PBE+D3 run on Mg2Ga3AlO8 (Cm), neutral Ga vacancy (4-fold site), 28-atom cell finished: total magnetic moment per cell = 3 Bohr magnetons, maximum site-projected spin moment = 0.550 Bohr magnetons
PBEsol+D3(BJ) run on In5P3As2 (R3m), (11-20) surface, 4.2 Å film (remark: doubtful: it includes the strain energy of another functional's geometry) finished: surface energy γ = 0.75 J/m²
HSE run on Ba3SrNb2O9 (P-3m1), lanthanum-for-barium substitution (12-fold site), 1 of 6 replaced finished: calculated largest spacing between adjacent energy levels near the Fermi level = 4.145 eV, calculated energy of the lowest unoccupied state relative to the highest occupied state = 0.000 eV
GGA-PBEsol run on Hg2MgTe3 (P3m1) finished: calculated energy of the lowest unoccupied state relative to the highest occupied state = 0.000 eV
GGA-PBEsol run on ordered TiNiSn0.25Ge0.25Si0.5 (Pm) finished: near-Fermi-level density of states (DOS, window half-width ≈ 0.4 eV) = 0.591 states/eV per atom, Ti2Ni2GeSi–Ti2Ni2SnSi mixing energy (Pmn21 endmembers as reference) = 11.50 meV/atom
PBE+D3(BJ) run on InGa2Se3 (P3m1), neutral vacancy on the indium sublattice (site 2 of 2), 36 atoms per supercell, pure elements as reference finished: E_f = 2.29 eV
r²SCAN run on ordered Mg0.75Zn0.25Te0.5Se0.5 (Cmmm) finished: Mg3ZnTe4–Mg3ZnSe4 mixing energy (Cmmm endmembers as reference) = 36.21 meV/atom
HSE06@PBE run on BiSb3Se2Te4 (Cm) finished: calculated bandgap = 0.36 eV
GGA-PBEsol run on CaIn2Si2 (P2), germanium-for-silicon substitution (5-fold site), 1 of 12 replaced finished: lattice parameter a = 4.350 Å, lattice constant b = 7.167 Å, c-axis lattice parameter = 4.362 Å, mean distance between the dopant and its 5 nearest neighbours = 2.780 Å, change in average atomic volume = 0.240 %
PET-OMat-S (machine-learned potential) run on Mg6Sb3As (R-3m) finished: B0 = 39 GPa
r²SCAN run on B3 beryllium monosulfide, neutral vacancy on the sulfur sublattice, 54-atom host supercell finished: average outward movement of the atoms coordinating the defect site = -0.096 Å, largest displacement of a host atom = 0.096 Å
GGA-PBE run on titanium orthosilicate (P321) finished: density ρ = 2.028 g cm⁻³, average nearest-neighbour interatomic distance = 1.705 Å, lattice parameter a = 5.327 Å, c-axis lattice parameter = 9.327 Å, Ti–neighbour distance averaged over the 4 closest atoms = 1.815 Å